First-principles data

crystal; system; theory; remark; result
gaseous SiCl3; name: silicon trichloride; binary-encounter-Bethe (BEB) theory on G0W0 levels//ωB97X-D3(BJ); not checked against measurements; "Maxwellian-averaged ionization rate coefficient at an electron temperature of 2 eV 2.6e-16 m³/s; Maxwellian-averaged ionization rate coefficient at an electron temperature of 3 eV 2.4e-15 m³/s; Maxwellian-averaged ionization rate coefficient at an electron temperature of 5 eV 1.7e-14 m³/s; Maxwellian-averaged ionization rate coefficient at an electron temperature of 10 eV 9.2e-14 m³/s"
Si–O bond cleavage in Si(OH)F2-OSiH3 (a cluster model of SiO2) by H3PO4 in aqueous solution; no further explicit waters, etchant at 1 mol/L, associative path; DLPNO-CCSD(T)/CBS//B3LYP-D4 plus ωB97M-V/SMD solvation; this method missed its lab check; relative Gibbs energy of the post-reaction complex (25 °C, separated reactants as zero) 38.3 kJ mol⁻¹
α-cristobalite SiO2(101) with a single-silanol surface concentration of 4.9 × 10¹⁴ cm⁻²; "reaction O-Zr(NEtMe)3* + H → O-Zr(NEtMe)2(NMeCHMe)* + H2 (hydrogen abstraction by a radical; following O-H* + Zr(NEtMe)4 → O-Zr(NEtMe)3* + HNEtMe; the grafted Zr is bonded to one O and one OH of the surface), 1.63 nm² cell"; RPBE//r²SCAN+rVV10; not checked against measurements; "ΔE from infinitely separated reactants to infinitely separated products -0.98 eV; ΔE_rxn from separated reactants to products still adsorbed on the surface -0.94 eV; desorption energy of the gas-phase product -0.04 eV"
atomic H adsorbed on Al-terminated θ-CuAl2(001) precovered with 3.8 (Cp) per nm²; 1.83 nm² cell; rev-vdW-DF2; "the surface itself rearranges; the search may have missed a lower arrangement of the layer"; shortest H-Al distance (adsorbate H, surface Al) 1.72 Å
MgO(100) at zero adsorbate coverage; ligand transfer O* + SiF4 → O-SiF3* + F*, which hands F to a top Mg atom (originally bonded to 5 O), 1.41 nm² cell; RPBE//r²SCAN+rVV10; "not checked against measurements; a higher saddle may lie on the way; a lower path may exist; the saddle covers only a later part of the step; the saddle may be that of another motion"; "energy barrier from the adsorbed state 1.24 eV; energy of the TS referenced to the separated reactants 0.71 eV; overall activation barrier (maximum energy increase from any state to a subsequent one) 1.29 eV"
non-polar orthorhombic (Pbcn) HfO2 with S on 6.25% of the anion sites; stress-free, Hf32O60S4 cell; PBEsol; not checked against measurements; "shortest axis of the pseudocubic unit cell 5.005 Å; second-longest pseudocubic lattice parameter 5.240 Å; longest cell edge in the pseudocubic setting 5.696 Å"
H-occupied O vacancy in amorphous In-Ge oxide with In:Ge = 5:1; mean over 3 sites with 2 In + 1 Ge around the site, Fermi level at the conduction band minimum, against ½O2 and ½H2; HSE06; "a learned potential made the glass; not checked against measurements"; defect formation energy E^f[X^q] for q = +1 2.53 eV
As-vacancy defect close to the Al2O3-on-InAs(001) interface (InAs termination: In); 8.2 Å into the InAs from interface 2, the lower cation-terminated (001) face of InAs against Al2O3, at a site bonded to 4 In; HSE06; one site in one model; "integrated spin density in charge state 0 1 μB; closest In–In distance across the vacancy at charge 0 3.14 Å; highest Hirshfeld atomic spin density, on In, q = 0 0.28 μB"